Calculated properties

GGA-PBEsol run on Si diffusion along the (11-22)[1-100] symmetric tilt grain boundary in hcp Ru (remark: the same calculation in r2SCAN missed its lab check) finished: segregation energy relative to the most stable site in bulk Ru (negative = favourable) = -0.35 eV